When Ta2NbSe2S4 in Cm is calculated with vdW-DF3-opt2, the formation energy is -1.0 eV/atom.